DFT results

a 6-atom Sn cluster on Si(111), with one CH3 on each top Si atom, lowest form found, unreacted with the surface by HSE06+D3(BJ)//r2SCAN+rVV10 (remark: the same calculation in r2SCAN+rVV10 missed its lab check) -> binding energy per atom relative to isolated adatoms (positive = bound) 2.27 eV, per-atom atomisation energy of the adsorbed cluster into gas-phase atoms, leaving the clean slab 2.75 eV, energy to split into supported clusters of 4 and 2 atoms 3.83 eV
Pd_5 cluster on a 1T-PtSe2 monolayer, lowest-energy structure found, unreacted with the surface by GGA-PBEsol (remark: the same calculation in r2SCAN+rVV10 missed its lab check; rests on an intact structure that is metastable against reacting with the surface) -> binding energy per atom relative to isolated adatoms (positive = bound) 0.34 eV, detachment energy of one atom to an isolated adatom 0.48 eV, formation energy per atom with respect to bulk metal 1.26 eV, per-atom atomisation energy of the adsorbed cluster into gas-phase atoms, leaving the clean slab 3.18 eV, energy to split into supported clusters of 3 and 2 atoms 0.79 eV
Re_2 cluster on monolayer MoTe2, lowest-energy structure found, unreacted with the surface by rev-vdW-DF2 (remark: the same calculation in r2SCAN+rVV10 missed its lab check; an atom lies within the surface; includes the cost of raising sunken adatoms to the surface; rests on an intact structure that is metastable against reacting with the surface) -> binding energy per atom relative to isolated adatoms (positive = bound) -1.59 eV, detachment energy of one atom to an isolated adatom -3.17 eV
Fe_3 cluster on monolayer WS2, lowest-energy structure found, unreacted with the surface by GGA-PBEsol (remark: the same calculation in r2SCAN+rVV10 missed its lab check; rests on an intact structure that is metastable against reacting with the surface; the flat form isn't level) -> binding energy per atom relative to isolated adatoms (positive = bound) 0.57 eV, detachment energy of one atom to an isolated adatom 1.07 eV, formation energy per atom with respect to bulk metal 2.51 eV, per-atom atomisation energy of the adsorbed cluster into gas-phase atoms, leaving the clean slab 3.14 eV
a 4-atom In cluster on monolayer 1T-HfS2, lowest form found, unreacted with the surface by rev-vdW-DF2 (remark: the same calculation in r2SCAN+rVV10 missed its lab check; a larger cell may hold a lower, longer shape) -> binding energy per atom relative to isolated adatoms (positive = bound) -0.19 eV, detachment energy of one atom to an isolated adatom -0.32 eV, per-atom atomisation energy of the adsorbed cluster into gas-phase atoms, leaving the clean slab 2.15 eV
GaN(10-10)-supported Ta_5 cluster (bare support), lowest-energy structure found, unreacted with the surface by rev-vdW-DF2 (remark: the same calculation in r2SCAN+rVV10 missed its lab check; the intact adatom is only metastable; a larger cell may hold a lower, longer shape; rests on an intact structure that is metastable against reacting with the surface) -> binding energy per atom relative to isolated adatoms (positive = bound) 0.29 eV, detachment energy of one atom to an isolated adatom 0.42 eV
2-atom Mn nanocluster on the (0001) face of 4H-SiC, with one hydrogen atom bound to each outermost silicon atom, lowest energy found, reactions with the surface allowed by r2SCAN+rVV10 (remark: this method missed its lab check; it reacts with the surface, and a lower structure may well be missing) -> binding energy per atom relative to isolated adatoms (positive = bound) 0.22 eV, per-atom atomisation energy of the adsorbed cluster into gas-phase atoms, leaving the clean slab 1.12 eV
Mg6/Ta(110), lowest-energy structure found, unreacted with the surface by GGA-PBEsol (remark: the same calculation in r2SCAN+rVV10 missed its lab check; a larger cell may hold a lower, longer shape) -> binding energy per atom relative to isolated adatoms (positive = bound) 0.01 eV, detachment energy of one atom to an isolated adatom 0.03 eV, formation energy per atom with respect to bulk metal -0.45 eV, per-atom atomisation energy of the adsorbed cluster into gas-phase atoms, leaving the clean slab 2.16 eV, energy to split into supported clusters of 4 and 2 atoms 0.13 eV, energy to split into supported clusters of 3 and 3 atoms 0.21 eV